{"formula": "tetragonal OPPaTc", "sg": "P4/nmm, No. 129", "xc": "r²SCAN", "magnetic moment on the protactinium atom [μB]": 0.53, "magnetic moment on the technetium atom [μB]": -0.06}
{"formula": "orthorhombic Au10In2Sr", "sg": "Fmmm, No. 69", "xc": "r²SCAN", "g(E_F) [per eV per atom]": 0.28}